Calculations on a Pbcn ZrO2 (111) slab in vacuum (5 cation layers) (reference cell for hkl: 5.0 × 5.6 × 5.2 Å, adsorbate loading per face: 1 HF per 48 Å²) with r2SCAN+rVV10 (remark: the same calculation in HSE06 missed its lab check; the Pbcn crystal isn't quite a minimum; it may have no barrier to the lower form; sensitive to the arrangement of H; only metastable; the k-mesh can miss a band edge) yield an ionisation energy (from the bulk band edge, mean of both faces) of 7.94 eV.
Calculations on an antipolar Pbca HfO2 (100) slab in vacuum (6 cation layers) (indexing cell 10.0 × 5.2 × 5.0 Å, biaxial strain: +1.5%, adsorbates: none) with r2SCAN+rVV10 (remark: the same calculation in HSE06 missed its lab check; it may have no barrier to the lower form; only metastable; the k-mesh can miss a band edge) yield an ionisation energy (from the bulk band edge, mean of both faces) of 8.07 eV.